MnNi8Al2 (C2/m)
functional: DFT (r2SCAN)
formation energy from the elements: -0.29 eV per atom

C14H16N2 (P21/c, no. 14)
functional: r²SCAN+rVV10
formation energy from the elements: -0.05 eV per atom

C15H8Cl2Fe2O7 (P-1, no. 2)
functional: r²SCAN+rVV10
formation energy from the elements: -0.32 eV per atom

La12Co5Ni (C2/m)
functional: r²SCAN+rVV10
formation energy from the elements: 0.05 eV per atom

IrCoMg (Imma, no. 74)
functional: DFT (r2SCAN)
formation energy from the elements: -0.19 eV per atom

VFeNaSe3 (P21/m, no. 11)
functional: DFT (r2SCAN)
formation energy from the elements: -0.90 eV per atom

Sn6FeY2 (Cmmm, no. 65)
functional: DFT (r2SCAN)
formation energy from the elements: -0.38 eV per atom

CrFe4Co (P4/mmm)
functional: DFT (r2SCAN)
formation energy from the elements: 0.02 eV per atom

Tl2AsCl5 (I4mm, no. 107)
functional: r²SCAN+rVV10
formation energy from the elements: -1.04 eV per atom

Ni9NbGe2 (P4/mmm, no. 123)
functional: DFT (r2SCAN)
formation energy from the elements: -0.25 eV per atom

Er3NdK4Se8 (R-3m, no. 166)
functional: r²SCAN+rVV10
formation energy from the elements: -2.04 eV per atom

Zr3AsN (Cmcm, no. 63)
functional: DFT (r2SCAN)
formation energy from the elements: -1.45 eV per atom

PtLa3Si2 (Pnma, no. 62)
functional: DFT (r2SCAN)
formation energy from the elements: -0.95 eV per atom

AlRh5Sc4 (P4/mmm, no. 123)
functional: DFT (r2SCAN)
formation energy from the elements: -1.08 eV per atom

CrMn2CuO6 (P1, no. 1)
functional: r²SCAN+U
formation energy from the elements: -1.78 eV per atom

Tb2GeB2O8 (Pbcn, no. 60)
functional: DFT (r2SCAN)
formation energy from the elements: -3.03 eV per atom

Pu2MnNa3S6 (C2/m, no. 12)
functional: DFT (r2SCAN)
formation energy from the elements: -1.67 eV per atom

AgAuTeSe3 (P21/m)
functional: r²SCAN+rVV10
formation energy from the elements: -0.07 eV per atom

GaAgGeO4 (I-4, no. 82)
functional: DFT (r2SCAN)
formation energy from the elements: -1.52 eV per atom

Al2PdIr2CoTi2 (P-4m2, no. 115)
functional: DFT (r2SCAN)
formation energy from the elements: -0.91 eV per atom

Ag2Sc6CO (Fm-3m, no. 225)
functional: DFT (r2SCAN)
formation energy from the elements: -0.97 eV per atom

ReCs2I2Br4 (I4/mmm, no. 139)
functional: r²SCAN+rVV10
formation energy from the elements: -1.14 eV per atom

Pt3Y4 (R-3, no. 148)
functional: DFT (r2SCAN)
formation energy from the elements: -1.17 eV per atom

Pt9TiSc2 (P4/mmm, no. 123)
functional: DFT (r2SCAN)
formation energy from the elements: -1.07 eV per atom